Computed values

We ran optB88-vdW//r²SCAN+rVV10 on the reaction Ru(PhEt)(Et-chd) → Ru(PhEt)* + Et-chd (Ru(PhEt)(Et-chd) = (1-ethyl-1,4-cyclohexadiene)(ethylbenzene)ruthenium) on H/4H-SiC(0001) (one H on every first-layer Si) (0.98 nm² supercell) (remark: not checked against measurements; on the hexagonally stacked one of this polytype's two terraces) and found that its energy change of reaction from isolated reactants to adsorbed products is -0.06 eV, its reaction energy from the separated reactants to the separated products is 0.59 eV and its energy cost of desorbing the volatile by-product is 0.66 eV. We ran ωB97M-V//r²SCAN+rVV10 on the reaction C5H7O2* + H2O → Hacac + OH* at a full inhibitor layer of acetylacetone (enol) (bound by Hacac + OH* → C5H7O2* + H2O; 3.3 per nm²) on a-HfO₂ (6.7 OH/nm²) (1.19 nm² supercell) (remark: r2SCAN+rVV10 missed its lab check on layers' densities and losses; one patch of a glass that a learned potential made) and found that its reaction energy from the separated reactants to the separated products is 0.79 eV. When the reaction Ru(EtCp)(dmpd) → Ru(EtCp)* + dmpd* (Ru(EtCp)(dmpd) = (2,4-dimethylpentadienyl)(ethylcyclopentadienyl)ruthenium) on clean C54-TiSi₂(001) surface (1.57 nm² supercell) is calculated with rev-vdW-DF2//r²SCAN+rVV10 (remark: not checked against measurements; the slab has a lower form), the energy change of reaction from isolated reactants to adsorbed products is -3.14 eV. When the reaction [CH3S]* + MoO2Cl2 → Cl* + [CH3S]MoO2Cl at a full inhibitor layer of methanethiol (bound by MeSH → CH3S* + ½ H2; 6.2 per nm²) on bare TiN(100) (1.78 nm² cell) is calculated with r²SCAN+rVV10 (remark: not checked against measurements; other bonds change too), the energy change of reaction from isolated reactants to adsorbed products is -0.46 eV and the reaction energy from the separated reactants to the separated products is 0.20 eV. We ran rev-vdW-DF2//r²SCAN+rVV10 on the reaction C6H6N* + H2 → aniline + H* at a full inhibitor layer of aniline (bound by aniline + OH* → C6H6N* + H2O; 2.7 per nm²) on amorphous MoO₃ with 4.1 OH/nm² (model of the native oxide on Mo) (1.46 nm² supercell) (remark: r2SCAN+rVV10 missed its lab check on layers' densities and losses; a structure isn't fully relaxed; one patch of a glass that a learned potential made) and found that its reaction energy from the separated reactants to the separated products is 1.18 eV and its energy cost of desorbing the volatile by-product is 0.73 eV. When the reaction Hf(NMe2)4 → HfC6H18N3* + C2H6N* (Hf(NMe2)4 = tetrakis(dimethylamido)hafnium) at a full inhibitor layer of (dimethylamino)trimethylsilane (bound by SiMe3(NMe2) → SiC3H9* + C2H6N*; 1.1 per nm²) on 0.50 ML O/Mo(110) in the (2×1) phase (3-fold hollow sites) (1.82 nm² supercell) is calculated with rev-vdW-DF2//r²SCAN+rVV10 (remark: not checked against measurements; the inhibitors move aside, over an unknown barrier), the energy change of reaction from isolated reactants to adsorbed products is -1.18 eV. We ran optB88-vdW//r²SCAN+rVV10 on the reaction [C2H3O2]* + CoCp(CO)2 → [C2H3O2]Co(C5H5)(CO)* + CO (CoCp(CO)2 = dicarbonyl(cyclopentadienyl)cobalt) at a full inhibitor layer of acetic acid (bound by AcOH + OH* → C2H3O2* + H2O; 3.4 per nm²) on a-SiO₂ (4.1 OH/nm²) (1.45 nm² supercell) (remark: not checked against measurements; one patch of a glass that a learned potential made; the slab has a lower form) and found that its energy change of reaction from isolated reactants to adsorbed products is 1.00 eV and its reaction energy from the separated reactants to the separated products is 1.38 eV. We ran r²SCAN+rVV10 on the reaction [C5H4N]* + Mo(cht)(CO)3 → [C5H4N]Mo(cht)(CO)2* + CO (Mo(cht)(CO)3 = tricarbonyl(cycloheptatriene)molybdenum) at a full inhibitor layer of pyridine (bound by pyridine → C5H4N* + ½ H2; 4.7 per nm²) on bare W(110) surface (1.48 nm² supercell) (remark: not checked against measurements; a spectator ligand has slipped on or left its metal) and found that its energy change of reaction from isolated reactants to adsorbed products is 1.61 eV and its reaction energy from the separated reactants to the separated products is 1.74 eV. We ran HSE06-D3(BJ)//r²SCAN+rVV10 on the reaction O-H* + MoO2Cl2 → O-MoO2Cl* + HCl at a full inhibitor layer of (dimethylamino)trimethylsilane (bound by SiMe3(NMe2) + H* → SiC3H9* + C2H7N; 2.3 per nm²) on rutile SnO₂(110) terminated by 4.7 terminal and 4.7 bridging OH groups per nm² (1.29 nm² supercell) (remark: not checked against measurements; sensitive to the slab's thickness) and found that its reaction energy from the separated reactants to the separated products is 0.83 eV. We ran RPBE//r²SCAN+rVV10 on the reaction Ru(tmm)(CO)3 → Ru(tmm)(CO)2* + CO* (Ru(tmm)(CO)3 = tricarbonyl(trimethylenemethane)ruthenium) on bare Cu(111) (0.88 nm² cell) (remark: not checked against measurements) and found that its energy change of reaction from isolated reactants to adsorbed products is 0.77 eV. When the reaction O-H* + InMe3 → O-InMe2* + CH4 (InMe3 = trimethylindium) at a full inhibitor layer of (dimethylamino)trimethylsilane (bound by SiMe3(NMe2) + H* → SiC3H9* + C2H7N; 2.7 per nm²) on a-Al₂O₃ (7.2 OH/nm²) (1.11 nm² supercell) is calculated with ωB97M-V//r²SCAN+rVV10 (remark: not checked against measurements; one patch of a glass that a learned potential made; the slab has a lower form), the energy change of reaction from isolated reactants to adsorbed products is -2.35 eV. When the reaction Ru(PhEt)(Et-chd) → RuC8H12* + C8H10* (and then C8H10 leaves to the gas; Ru(PhEt)(Et-chd) = (1-ethyl-1,4-cyclohexadiene)(ethylbenzene)ruthenium) on a-Ta₂O₅ (4.7 OH/nm²) (1.27 nm² supercell) is calculated with HSE06-D3(BJ)//r²SCAN+rVV10 (remark: not checked against measurements; one patch of a glass that a learned potential made; the slab has a lower form), the energy change from isolated reactants to adsorbed products, surface annealed is -0.54 eV, the overall energy change from isolated reactants to isolated products (with annealing of the surface) is 0.32 eV and the energy cost of desorbing the volatile by-product is 0.87 eV.